Computed values

We ran SevenNet-l3i5 (machine-learned potential) on WMoAl10 [P312] and found that its second-order elastic constant C44 is 36.52 GPa.

We ran DFT (PBE) on ferroelectric LiNbO3 [R3c] (-1.2% biaxial strain in the (11-20) plane) and found that its unit cell dimension c is 13.85 Å, its density is 4.581 g/cm³, its mean nearest-neighbor separation is 1.918 Å, its minimum first-shell distance around O is 1.879 Å, its longest O bond length in the first coordination shell is 2.294 Å and its strain perpendicular to the (11-20) plane is 0.807 %. Measurements on unstrained LiNbO3 (R3c) find a = 5.148, c = 13.863 Å (297 K) and a density of 4.64 g/cm³ (298 K).

When ZrAl2CaO6 [Imm2, #44] is calculated with SevenNet-0 (machine-learned potential), the volume per atom is 10.2 Å3/atom.

When ordered Cd0.5Zn0.5S0.75Se0.25 [R3m, #160] (-1.5% uniaxial strain along [0001]) is calculated with Stillinger-Weber (force field), the volume per atom is 22.6 Å3/atom.